Relaxed structures from a DFT study of an As vacancy near the interface of HfO2 on Ga-terminated GaAs(001)

They can include metastable forms and reference structures, such as a clean host or a free molecule. Learned potentials proposed many of the starting structures, and made any amorphous part.

A periodic cell (As39Ga48H2Hf38O87, charge -3), relaxed in HSE06:
214
Lattice="11.3358 0 0 0 11.3358 0 0.2078 -0.655 27.7449" pbc="T T T"
Ga 8.308 0.349 0.239
Ga 3.378 10.85 0.226
Ga 5.521 8.304 0.253
Ga 5.93 2.674 0.448
Ga 11.082 3.032 0.381
Ga 2.531 5.52 0.462
Ga 0.425 8.137 0.587
Ga 8.713 5.559 0.797
As 7.213 9.757 1.538
As 4.373 1.264 1.674
As 9.957 1.347 1.747
As 4.234 6.845 1.752
As 1.699 9.797 1.774
As 1.376 4.035 1.902
As 7.178 4.126 1.955
As 10.156 7.018 2.029
Ga 5.83 11.15 3.105
Ga 0.149 11.226 3.113
Ga 2.953 2.639 3.198
Ga 8.607 8.502 3.2
Ga 8.615 2.689 3.316
Ga 5.719 5.57 3.262
Ga 2.941 8.302 3.267
Ga 0.143 5.525 3.421
As 7.179 1.234 4.624
As 1.525 1.255 4.606
As 4.332 4.105 4.636
As 7.196 7.007 4.593
As 4.399 9.757 4.572
As 10.072 9.855 4.603
As 10.019 4.1 4.72
As 1.578 6.944 4.758
Ga 2.959 11.147 6.022
Ga 8.641 -0.111 6.077
Ga 0.143 2.686 6.097
Ga 5.782 2.693 6.069
Ga 8.583 5.555 6.072
Ga 0.11 8.4 6.086
Ga 5.776 8.368 6.072
Ga 2.984 5.517 6.173
As 4.37 1.22 7.405
As 7.21 9.785 7.441
As 10.055 1.289 7.499
As 1.568 4.058 7.517
As 7.215 4.123 7.48
As 4.432 6.937 7.55
As 10.028 6.964 7.464
As 1.542 9.783 7.509
Ga 5.861 -0.079 8.896
Ga 3.069 2.637 8.927
Ga 0.119 5.515 8.878
Ga 8.606 8.39 8.883
Ga 0.107 -0.127 8.956
Ga 8.578 2.64 8.959
Ga 5.834 5.475 9.045
Ga 2.969 8.357 8.963
As 1.57 1.296 10.291
As 10.004 4.177 10.316
As 1.553 6.857 10.331
As 7.228 7.037 10.339
As 9.933 9.832 10.303
As 4.369 9.876 10.31
As 6.972 1.484 10.374
Ga 4.298 4.136 10.366
Ga 11.372 8.325 11.588
Ga 8.389 -0.05 11.679
Ga 0.215 2.808 11.654
Ga 5.76 8.457 11.742
Ga 3.037 0.026 11.823
Ga 8.563 5.578 11.802
Ga 2.952 5.425 11.918
As 10.04 1.383 12.882
As 4.521 1.671 12.935
As 1.507 9.737 12.884
As 7.008 4.121 12.963
As 4.356 7.039 13.149
As 9.956 7.051 13.174
As 7.022 9.877 13.299
As 1.441 4.099 13.39
Ga 11.117 10.92 14.034
Ga 8.528 2.738 14.201
Ga 2.766 8.323 14.41
Ga 5.952 0.511 14.534
Ga 5.668 5.452 14.469
Ga 3.327 2.957 14.62
Ga 0.221 5.875 14.552
Ga 8.638 8.561 14.632
O 7.612 1.292 14.898
O 9.789 9.977 14.959
O 1.647 6.966 15.115
O 4.318 4.4 15.333
H 3.24 9.27 15.571
O 0.509 -0.072 15.727
O 9.007 3.019 16.055
O 3.114 2.087 16.229
O 5.995 6.053 16.22
O 5.786 0.934 16.415
O 11.008 5.553 16.368
O 8.255 7.822 16.354
O 10.975 8.183 16.5
O 5.55 9.096 16.793
Hf 10.442 10.218 16.927
Hf 1.63 0.951 16.999
Hf 7.79 1.482 16.963
O 0.736 2.801 17.14
Hf 1.46 7.04 17.149
O 3.286 -0.192 17.15
O 8.733 -0.15 17.223
Hf 4.251 5.25 17.239
O 3.525 7.253 17.177
Hf 10.366 3.848 17.287
Hf 6.443 7.549 17.471
O 2.209 5.151 17.621
Hf 9.774 7.309 17.815
O 1.756 8.981 17.834
Hf 3.849 9.344 17.786
Hf 4.524 1.408 17.902
O 11.365 0.297 18.193
O 4.069 3.489 18.299
O 9.238 5.316 18.335
O 6.522 1.966 18.624
O 9.138 2.367 18.592
O 5.37 6.052 18.726
O 10.296 9.16 18.717
Hf 1.98 3.563 18.827
O 0.224 6.965 18.887
O 7.953 7.766 18.886
O 2.449 1.542 18.962
O 4.891 -0.203 19.112
O 11.245 3.847 19.208
O 5.01 8.448 19.336
Hf 0.858 8.978 19.648
Hf 10.586 1.165 19.838
O 2.557 7.3 20.071
O 2.693 10.08 20.107
Hf 9.613 4.703 20.201
Hf 7.642 2.125 20.266
O 8.829 0.469 20.433
Hf 4.528 6.751 20.505
O 2.259 4.575 20.588
O 0.192 10.756 20.679
O 7.697 4.107 20.837
Hf 7.929 8.049 20.814
Hf 4.842 9.982 20.753
O 0.778 1.874 21.073
O 9.722 2.759 21.108
O 9.249 6.527 21.135
Hf 2.281 0.43 21.16
O 6.769 9.698 21.228
O 5.026 4.759 21.316
O 6.461 6.798 21.348
Hf 1.445 6.398 21.48
O 0.465 8.194 21.522
O 11.143 5.095 21.554
O 9.24 9.387 21.621
O 3.488 2.18 21.725
O 6.72 1.16 21.789
O 4.401 8.334 21.951
O 4.152 -0.074 22.126
Hf 8.051 -0.386 22.239
Hf 3.384 4.069 22.229
Hf 6.679 4.969 22.422
O 3.208 6.212 22.445
Hf 11.261 3.139 22.451
Hf 11.059 9.856 22.621
O 1.601 10.752 22.774
Hf 10.03 6.309 23.103
O 9.867 0.156 23.188
O 1.638 3.88 23.242
Hf 4.727 1.461 23.372
O 7.973 6.246 23.361
O 0.676 6.436 23.536
O 6.37 3.041 23.579
O 9.91 4.246 23.562
O 10.096 8.323 23.735
Hf 4.146 7.637 23.839
O 0.323 1.969 24.021
O 7.584 10.256 24.034
O 5.572 5.621 24.055
O 3.914 3.4 24.191
O 4.345 9.769 24.417
O 2.986 1.102 24.494
O 2.304 8.292 24.548
O 6.012 7.981 24.595
Hf 2.413 10.38 24.71
O 11.502 10.216 24.789
O 5.884 0.718 24.852
Hf 10.549 0.701 25.142
Hf 1.924 2.899 25.079
O 3.351 6.123 25.229
O 9.14 2.155 25.314
Hf 7.126 2.349 25.339
O 9.627 6.284 25.3
Hf 7.39 6.524 25.302
Hf 6.148 9.85 25.289
Hf 1.405 6.549 25.422
O 7.765 4.387 25.53
Hf 9.852 4.246 25.587
O 0.61 4.562 25.583
Hf 9.913 8.772 25.638
Hf 4.749 4.689 25.688
O 7.995 8.347 26.104
O 0.522 1.779 26.452
O 9.56 10.658 26.454
O 3.092 3.863 26.642
O 11.438 7.897 26.562
O 2.505 10.623 26.622
O 5.734 3.061 26.652
O 5.86 6.219 26.702
O 7.317 0.92 27.209
O 5.085 9.247 27.177
H 8.265 5.889 27.497
O 1.781 6.276 27.517
O 10.051 3.713 27.582

A periodic cell (As39Ga48H2Hf38O87, charge -2, net moment 1 μB), relaxed in HSE06:
214
Lattice="11.3358 0 0 0 11.3358 0 0.2078 -0.655 27.7449" pbc="T T T"
Ga 8.306 0.348 0.24
Ga 5.517 8.302 0.249
Ga 3.378 10.847 0.229
Ga 11.076 3.033 0.378
Ga 5.93 2.672 0.455
Ga 2.524 5.519 0.463
Ga 0.42 8.135 0.59
Ga 8.712 5.557 0.799
As 7.206 9.753 1.542
As 4.37 1.256 1.684
As 9.952 1.348 1.751
As 4.23 6.844 1.753
As 1.697 9.792 1.782
As 1.366 4.035 1.907
As 7.182 4.124 1.965
As 10.154 7.013 2.04
Ga 5.819 11.132 3.116
Ga 0.141 11.225 3.107
Ga 2.944 2.636 3.195
Ga 8.599 8.499 3.199
Ga 8.62 2.688 3.328
Ga 5.714 5.568 3.26
Ga 2.936 8.293 3.272
Ga 0.135 5.517 3.434
As 7.168 1.234 4.623
As 1.513 1.254 4.607
As 4.323 4.104 4.634
As 7.185 7.005 4.6
As 4.393 9.731 4.604
As 10.064 9.854 4.601
As 10.02 4.095 4.756
As 1.579 6.932 4.772
Ga 2.939 11.143 6.014
Ga 8.627 -0.113 6.061
Ga 0.161 2.68 6.127
Ga 5.768 2.689 6.058
Ga 8.56 5.559 6.08
Ga 5.767 8.327 6.113
Ga 0.102 8.395 6.072
Ga 2.989 5.505 6.186
As 4.336 1.238 7.396
As 7.199 9.79 7.441
As 10.029 1.289 7.499
As 7.165 4.137 7.494
As 10.018 6.968 7.461
As 1.522 9.779 7.505
As 1.604 4.049 7.565
As 4.434 6.872 7.623
Ga 0.069 -0.142 8.938
Ga 5.818 -0.073 8.851
Ga 8.57 2.688 8.919
Ga 0.111 5.513 8.857
Ga 2.965 8.361 8.939
Ga 8.594 8.393 8.87
Ga 3.095 2.634 9.015
Ga 5.81 5.406 9.205
As 1.524 1.283 10.267
As 6.943 1.516 10.312
As 9.991 4.194 10.304
As 1.552 6.859 10.298
As 9.893 9.843 10.311
As 4.358 9.886 10.289
As 7.227 7.058 10.354
Ga 4.732 3.573 10.667
Ga 0.193 2.807 11.619
Ga 11.368 8.336 11.596
Ga 8.354 -0.012 11.717
Ga 5.759 8.489 11.725
Ga 3.006 0.032 11.768
Ga 2.976 5.43 11.821
Ga 8.578 5.612 11.796
As 10.041 1.396 12.877
As 4.471 1.723 12.877
As 1.514 9.748 12.873
As 7.039 4.162 12.975
As 4.374 7.015 13.082
As 9.953 7.072 13.182
As 1.459 4.117 13.308
As 6.993 9.901 13.309
Ga 11.119 10.923 14.028
Ga 8.556 2.765 14.203
Ga 2.778 8.309 14.371
Ga 5.978 0.572 14.498
Ga 5.67 5.473 14.47
Ga 0.238 5.89 14.527
Ga 3.303 3.009 14.595
Ga 8.629 8.578 14.654
O 7.635 1.315 14.874
O 9.786 9.99 14.946
O 1.656 6.98 15.093
O 4.305 4.431 15.308
H 3.327 9.253 15.489
O 0.51 -0.068 15.712
O 9.018 3.036 16.046
O 3.106 2.071 16.149
O 5.983 6.082 16.209
O 11.044 5.53 16.32
O 5.779 0.982 16.363
O 8.241 7.845 16.361
O 10.959 8.184 16.491
O 5.54 9.117 16.806
Hf 10.446 10.229 16.925
Hf 1.635 0.964 16.979
Hf 7.8 1.499 16.955
O 3.293 -0.185 17.12
O 0.754 2.815 17.121
Hf 1.456 7.053 17.138
O 8.732 -0.14 17.199
Hf 4.244 5.268 17.233
O 3.52 7.272 17.172
Hf 10.383 3.862 17.276
Hf 6.424 7.569 17.488
O 2.21 5.167 17.624
Hf 9.764 7.336 17.831
O 1.748 8.998 17.814
Hf 3.843 9.367 17.811
Hf 4.527 1.406 17.883
O 11.363 0.315 18.174
O 4.067 3.485 18.254
O 9.257 5.333 18.321
O 6.523 1.95 18.607
O 9.137 2.373 18.575
O 5.36 6.053 18.721
O 10.3 9.178 18.715
Hf 1.984 3.57 18.825
O 2.463 1.551 18.927
O 0.223 6.976 18.866
O 7.945 7.782 18.893
O 4.889 -0.213 19.087
O 11.25 3.851 19.195
O 5.019 8.447 19.337
Hf 0.869 8.98 19.646
Hf 10.59 1.167 19.831
O 2.548 7.313 20.069
O 2.702 10.084 20.085
Hf 9.614 4.705 20.192
Hf 7.645 2.125 20.255
O 8.834 0.47 20.42
Hf 4.521 6.752 20.511
O 2.269 4.584 20.581
O 0.204 10.76 20.67
O 7.699 4.108 20.827
Hf 7.923 8.047 20.826
Hf 4.851 9.986 20.754
O 0.787 1.88 21.057
O 9.726 2.76 21.094
O 9.251 6.528 21.125
Hf 2.276 0.425 21.165
O 6.771 9.702 21.231
O 5.025 4.755 21.312
O 6.453 6.796 21.349
O 11.144 5.094 21.545
Hf 1.444 6.399 21.483
O 0.459 8.193 21.515
O 9.241 9.39 21.619
O 3.479 2.178 21.726
O 6.727 1.164 21.775
O 4.396 8.343 21.946
O 4.153 -0.071 22.119
Hf 8.056 -0.378 22.236
Hf 3.385 4.067 22.23
Hf 11.26 3.137 22.446
Hf 6.677 4.962 22.421
O 3.214 6.217 22.437
Hf 11.057 9.854 22.62
O 1.605 10.745 22.771
Hf 10.029 6.309 23.099
O 9.871 0.16 23.18
O 1.634 3.884 23.235
Hf 4.716 1.46 23.381
O 7.972 6.247 23.351
O 0.677 6.437 23.532
O 6.362 3.035 23.579
O 9.91 4.245 23.556
O 10.096 8.322 23.734
Hf 4.141 7.642 23.838
O 0.323 1.969 24.017
O 7.584 10.265 24.03
O 5.574 5.616 24.055
O 3.907 3.4 24.193
O 4.34 9.771 24.418
O 2.98 1.1 24.496
O 2.3 8.293 24.55
O 6.009 7.982 24.585
Hf 2.408 10.379 24.717
O 11.498 10.217 24.787
O 5.879 0.717 24.856
Hf 10.545 0.703 25.14
Hf 1.918 2.904 25.078
O 3.349 6.123 25.225
O 9.135 2.155 25.31
Hf 7.121 2.348 25.341
O 9.621 6.283 25.294
Hf 7.386 6.524 25.292
Hf 6.149 9.85 25.285
Hf 1.402 6.55 25.422
O 7.76 4.387 25.525
Hf 9.846 4.246 25.582
O 0.607 4.563 25.58
Hf 9.909 8.773 25.637
Hf 4.747 4.689 25.69
O 7.988 8.35 26.099
O 0.517 1.78 26.45
O 9.559 10.658 26.456
O 3.089 3.865 26.645
O 11.43 7.895 26.566
O 2.5 10.619 26.629
O 5.733 3.062 26.659
O 5.858 6.221 26.7
O 7.315 0.919 27.214
O 5.084 9.246 27.178
H 8.264 5.889 27.503
O 1.778 6.277 27.519
O 10.047 3.714 27.58

A periodic cell (As79Ga96H4Hf76O174, charge +3), relaxed in HSE06:
429
Lattice="11.3358 11.3358 0 -11.3358 11.3358 0 0.2078 -0.655 27.7449" pbc="T T T"
Ga -5.82 8.311 0.221
Ga 5.519 8.317 0.216
Ga -7.965 10.857 0.195
Ga 3.373 10.868 0.198
Ga -3.03 11.698 0.229
Ga 8.304 11.7 0.228
Ga -0.278 3.058 0.361
Ga 2.516 5.544 0.442
Ga -5.421 14.02 0.425
Ga 5.915 14.021 0.426
Ga -0.275 14.393 0.362
Ga 2.515 16.877 0.444
Ga 0.406 8.164 0.568
Ga 0.405 19.497 0.566
Ga -2.651 5.584 0.76
Ga -2.648 16.917 0.757
As -4.141 9.774 1.528
As 7.19 9.779 1.526
As -6.985 12.617 1.649
As -1.402 1.381 1.744
As 4.21 6.895 1.738
As 4.348 12.625 1.653
As -1.399 12.712 1.746
As 4.213 18.221 1.74
As -9.659 9.824 1.754
As 1.675 9.83 1.755
As 1.341 4.075 1.891
As -4.182 4.155 1.932
As 1.346 15.405 1.893
As -4.178 15.486 1.932
As -1.208 7.045 2.005
As -1.208 18.376 2.003
Ga 8.596 8.538 3.145
Ga -11.215 11.249 3.051
Ga -5.531 11.173 3.051
Ga 5.808 11.185 3.052
Ga 0.128 11.255 3.068
Ga -8.425 13.99 3.114
Ga 2.924 14.003 3.14
Ga -5.638 5.606 3.211
Ga 5.708 5.62 3.188
Ga 2.915 8.349 3.228
Ga -2.747 8.53 3.16
Ga 2.91 19.67 3.224
Ga -2.753 2.722 3.272
Ga -2.743 14.059 3.273
Ga 0.103 5.559 3.38
Ga 0.111 16.895 3.378
As -6.96 9.794 4.546
As -7.026 15.467 4.55
As -4.168 7.041 4.566
As 7.17 7.046 4.557
As 4.356 9.827 4.55
As -1.289 9.888 4.578
As -9.839 12.622 4.566
As -4.172 12.59 4.589
As 1.5 12.625 4.576
As 7.154 12.601 4.592
As 4.311 15.466 4.584
As -1.288 21.225 4.569
As -1.371 4.148 4.698
As 1.539 6.989 4.719
As -1.346 15.463 4.7
As 1.547 18.313 4.72
Ga -8.432 11.16 5.945
Ga -5.587 14.068 5.929
Ga 0.07 2.689 5.994
Ga 2.971 5.537 6.02
Ga -2.81 5.597 6.034
Ga -5.58 8.409 6.01
Ga 0.075 8.438 6.033
Ga 5.78 8.463 5.973
Ga 2.925 11.215 5.993
Ga -2.719 11.25 6.026
Ga 8.614 11.256 6.007
Ga 0.12 14.043 6.034
Ga 5.755 14.061 5.984
Ga -2.76 16.955 5.994
Ga 0.08 19.77 6.01
Ga 2.961 16.874 6.069
As 1.48 4.173 7.406
As -1.361 7.013 7.421
As 4.33 7.031 7.434
As -4.155 9.825 7.415
As 7.185 9.841 7.419
As -6.949 12.6 7.354
As 4.343 12.647 7.395
As -4.152 15.443 7.432
As 1.527 15.454 7.44
As -1.338 18.343 7.421
As -1.323 1.322 7.469
As -4.195 4.153 7.459
As -6.967 6.987 7.46
As -9.832 9.818 7.467
As 1.499 9.83 7.471
As -1.306 12.652 7.465
Ga 2.65 2.415 8.503
Ga 6.087 5.897 8.59
Ga 0.007 5.548 8.818
Ga -2.787 8.401 8.845
Ga 8.609 8.448 8.816
Ga -5.587 11.193 8.845
Ga 5.772 11.273 8.821
Ga 2.977 14.068 8.832
Ga 0.103 16.9 8.789
Ga 0.054 -0.123 8.882
Ga -2.76 2.731 8.872
Ga -5.583 5.58 8.906
Ga -8.42 8.371 8.872
Ga 2.934 8.45 8.905
Ga 0.092 11.25 8.913
Ga -2.668 14.09 8.895
As 1.462 6.939 10.206
As -4.135 12.621 10.236
As 1.499 18.245 10.249
As 1.544 1.321 10.298
As -1.359 4.188 10.289
As -4.168 7.026 10.312
As 7.226 7.066 10.345
As -6.971 9.805 10.274
As -1.417 9.831 10.261
As 9.939 9.827 10.3
As 4.37 9.879 10.274
As 7.166 12.643 10.292
As 1.581 12.674 10.258
As -1.269 15.526 10.286
As 4.334 15.483 10.293
Ga 0.143 2.814 11.626
Ga -0.025 8.351 11.591
Ga 0.023 19.651 11.579
Ga -2.763 5.618 11.727
Ga 5.767 8.523 11.728
Ga -8.356 11.218 11.683
Ga 2.971 11.293 11.72
Ga 0.24 14.136 11.652
Ga 5.766 14.081 11.697
Ga 2.895 16.85 11.739
Ga -2.66 16.95 11.697
Ga -5.571 8.44 11.761
Ga -2.837 11.149 11.805
Ga 8.47 11.178 11.784
Ga 2.559 5.804 12.031
Ga -5.249 13.785 12.001
As -1.249 1.34 12.909
As -9.825 9.696 12.873
As 1.514 9.693 12.855
As -1.218 12.666 12.887
As 4.386 6.975 13.014
As -4.171 4.216 13.133
As -7.004 6.989 13.055
As -4.102 15.587 13.146
As -1.406 7.041 13.167
As -7.002 12.694 13.191
As 4.379 12.721 13.179
As -1.365 18.365 13.184
As 1.429 4.102 13.311
As 1.526 15.463 13.268
As -4.289 9.804 13.351
As 7.062 9.801 13.357
Ga -0.162 10.861 14.085
Ga 11.165 10.873 14.082
Ga -2.742 2.632 14.268
Ga -2.668 13.945 14.281
Ga 2.785 8.288 14.39
Ga 2.805 19.629 14.415
Ga 5.585 5.482 14.517
Ga 5.581 16.836 14.508
Ga 0.284 17.185 14.526
Ga 0.198 5.914 14.577
Ga 3.248 3.027 14.667
Ga -2.653 8.516 14.734
Ga 8.697 8.498 14.738
Ga -5.321 11.633 14.736
Ga 6.002 11.676 14.695
Ga 3.268 14.34 14.664
O -3.77 12.638 14.902
O 7.607 12.576 14.906
O -1.532 9.962 14.951
O 9.808 9.955 14.951
O 1.657 6.971 15.083
O 1.649 18.33 15.089
O 4.279 4.415 15.3
O 4.291 15.743 15.316
H -7.945 9.306 15.426
H 3.5 9.25 15.358
O -10.777 11.21 15.737
O 0.563 11.204 15.737
O -2.306 2.973 16.051
O -8.233 13.351 16.131
O -2.279 14.309 16.054
O -5.394 6.103 16.207
O 5.937 6.101 16.2
O 3.117 13.365 16.168
O -0.282 5.458 16.298
O -0.235 16.77 16.264
O -3.117 7.809 16.387
O 8.207 7.803 16.395
O -0.415 8.124 16.491
O -5.514 12.176 16.494
O 5.823 12.195 16.477
O -0.441 19.456 16.503
O -5.846 9.126 16.855
O 5.488 9.13 16.867
Hf -0.864 10.191 16.968
Hf 10.479 10.188 16.968
Hf -9.685 12.262 17.03
Hf 1.656 12.259 17.029
Hf -3.507 12.805 17.039
Hf 7.828 12.784 17.029
O 0.774 2.783 17.127
O 0.781 14.11 17.142
Hf 1.438 7.038 17.175
O 3.495 7.282 17.189
O -8.014 11.129 17.178
O 3.324 11.121 17.154
O 8.757 11.137 17.208
O -2.585 11.153 17.192
Hf 1.423 18.359 17.162
O 3.485 18.612 17.185
Hf -0.944 3.809 17.31
Hf 4.229 5.267 17.285
Hf -0.917 15.167 17.302
Hf 4.231 16.594 17.279
Hf -4.952 7.582 17.538
Hf 6.382 7.589 17.542
O 2.203 5.153 17.637
O 2.207 16.483 17.647
O 1.71 9.002 17.803
O 1.696 20.33 17.795
Hf -1.6 7.319 17.888
Hf -7.545 9.339 17.911
Hf 3.802 9.363 17.941
Hf -1.611 18.674 17.913
Hf -6.789 12.709 17.984
Hf 4.549 12.71 17.966
O 0.032 0.297 18.188
O 0.028 11.629 18.184
O -7.27 14.805 18.25
O -2.071 5.308 18.323
O 4.073 14.803 18.269
O -2.064 16.651 18.313
O -2.174 2.334 18.564
O -4.79 13.297 18.645
O 6.545 13.275 18.649
O -2.177 13.674 18.567
O 5.345 6.05 18.73
O -5.992 6.055 18.73
O -1.034 9.155 18.736
O -1.031 20.501 18.751
Hf 1.981 3.555 18.858
O 0.216 6.95 18.863
O -3.41 7.793 18.913
O 7.913 7.81 18.926
O -8.85 12.871 18.949
Hf 1.993 14.883 18.863
O 0.208 18.282 18.867
O 2.489 12.855 18.953
O -0.076 3.843 19.2
O 4.896 11.124 19.167
O -6.427 11.159 19.196
O -0.072 15.186 19.2
O -6.297 8.442 19.37
O 5.051 8.434 19.384
Hf 0.881 8.962 19.681
Hf 0.886 20.294 19.68
Hf -0.745 1.129 19.864
Hf -0.746 12.471 19.858
O -8.615 10.061 20.048
O 2.538 7.32 20.067
O 2.72 10.058 20.054
O 2.536 18.659 20.069
Hf -1.719 4.699 20.209
Hf -1.717 16.038 20.202
Hf 7.653 13.45 20.314
Hf -3.681 13.455 20.316
O -2.508 11.788 20.436
O 8.826 11.786 20.441
O 2.286 4.586 20.582
Hf -6.82 6.741 20.556
Hf 4.515 6.739 20.561
O 2.284 15.922 20.586
O 0.222 10.741 20.67
O 0.226 22.075 20.673
O -3.623 4.105 20.848
Hf -6.459 9.97 20.821
Hf 4.879 9.969 20.827
O -3.62 15.446 20.847
Hf -3.41 8.041 20.86
Hf 7.919 8.042 20.874
O 0.801 1.868 21.056
O -1.604 2.741 21.087
O -2.074 6.527 21.115
O 0.8 13.208 21.051
O -1.604 14.079 21.085
O -2.074 17.867 21.108
Hf -9.044 11.749 21.163
Hf 2.292 11.753 21.16
O 5.035 4.744 21.316
O -4.558 9.685 21.306
O 6.774 9.687 21.326
O 5.033 16.085 21.315
O -4.888 6.792 21.357
O 6.442 6.79 21.366
O -0.183 5.084 21.544
Hf 1.449 6.384 21.504
O 0.452 8.173 21.524
O -0.186 16.421 21.544
Hf 1.448 17.72 21.502
O 0.45 19.508 21.526
O -2.086 9.388 21.635
O 9.246 9.389 21.642
O -7.847 13.502 21.721
O 3.487 13.506 21.721
O -4.597 12.49 21.815
O 6.736 12.489 21.815
O -6.949 8.33 21.97
O 4.38 8.333 21.971
O 4.141 11.255 22.146
Hf 3.398 4.052 22.238
O -7.194 11.249 22.151
Hf 3.397 15.392 22.24
Hf -3.259 10.951 22.278
Hf 8.079 10.955 22.287
Hf -4.655 4.96 22.436
O 3.23 6.207 22.438
Hf -4.654 16.292 22.438
O 3.227 17.544 22.439
Hf -0.066 3.126 22.451
Hf -0.067 14.464 22.45
Hf -0.271 9.845 22.636
Hf -0.27 21.179 22.637
O -9.719 10.731 22.766
O 1.615 10.733 22.764
Hf -1.302 6.31 23.101
Hf -1.302 17.646 23.098
O 1.639 3.884 23.229
O -1.436 11.51 23.168
O 9.904 11.514 23.168
O 1.638 15.22 23.231
O -3.359 6.259 23.347
O -3.358 17.598 23.343
Hf -6.625 12.788 23.398
Hf 4.71 12.793 23.397
O -1.426 4.241 23.542
O 0.685 6.429 23.531
O -1.428 15.576 23.541
O 0.683 17.763 23.531
O -4.977 14.386 23.579
O 6.359 14.386 23.579
O -1.231 8.315 23.742
O -1.23 19.65 23.744
Hf -7.182 7.632 23.867
Hf 4.155 7.632 23.868
O 0.337 1.974 24.029
O 0.334 13.309 24.027
O -5.764 5.633 24.06
O 5.573 5.636 24.061
O -3.683 10.263 24.09
O 7.662 10.269 24.102
O 3.907 3.401 24.202
O 3.906 14.736 24.202
O -6.986 9.766 24.438
O 4.35 9.768 24.433
O -8.351 12.436 24.506
O 2.984 12.436 24.505
O -5.306 7.991 24.59
O 6.032 7.996 24.588
O 2.304 8.29 24.555
O 2.302 19.626 24.554
Hf -8.919 10.376 24.708
Hf 2.415 10.377 24.707
O 0.161 10.219 24.784
O -5.437 12.048 24.849
O 5.897 12.049 24.847
O 0.161 21.555 24.784
Hf -0.779 0.704 25.142
Hf 1.922 2.911 25.083
Hf -0.781 12.04 25.141
Hf 1.92 14.246 25.083
O 3.346 6.12 25.237
O 3.345 17.456 25.236
O -2.195 2.154 25.307
O -1.71 6.274 25.292
Hf -3.938 6.525 25.295
Hf -5.169 9.855 25.292
Hf 6.164 9.86 25.293
O -2.196 13.49 25.305
Hf -4.204 13.691 25.325
Hf 7.132 13.692 25.327
O -1.712 17.608 25.291
Hf -3.938 17.863 25.293
Hf 1.398 6.562 25.418
Hf 1.397 17.897 25.417
O -3.569 4.391 25.529
O -3.573 15.728 25.525
Hf -1.478 4.24 25.564
O 0.616 4.564 25.585
Hf -1.441 8.788 25.638
Hf -1.479 15.576 25.563
O 0.613 15.899 25.585
Hf -1.442 20.125 25.639
Hf 4.752 4.691 25.686
Hf 4.75 16.027 25.687
O -3.347 8.343 26.135
O 7.991 8.34 26.139
O 0.515 1.793 26.46
O -1.76 10.669 26.477
O 9.579 10.67 26.48
O 0.513 13.127 26.459
O 0.083 7.907 26.559
O -8.865 10.627 26.625
O 2.472 10.626 26.625
O -5.601 14.399 26.646
O 5.733 14.399 26.645
O 0.082 19.242 26.558
O 3.1 3.87 26.663
O -5.48 6.228 26.705
O 5.856 6.23 26.705
O 3.097 15.205 26.661
O -6.249 9.265 27.186
O 5.088 9.271 27.183
O -4.026 12.261 27.223
O 7.309 12.262 27.221
H -3.111 5.937 27.506
O 1.773 6.305 27.525
H -3.116 17.264 27.504
O 1.772 17.638 27.524
O -1.305 3.738 27.581
O -1.306 15.069 27.579
